Computed values

orthorhombic BiInSn2Te5 (bismuth indium tin telluride) in Cmc21 by r²SCAN+rVV10 shifted to the HSE06 gap → refractive index in the long-wavelength limit 4.17, optical dielectric constant 17.4, index of refraction at 589 nm 5.40, long-wavelength Δn 0.478, birefringence Δn at 589 nm 0.472, photon energy at which the direct absorption coefficient reaches 1 μm⁻¹ 1.46 eV
tetragonal Th5PSe4 in I4/mmm by r²SCAN+rVV10 → average volume per atom 25.8 Å^3/atom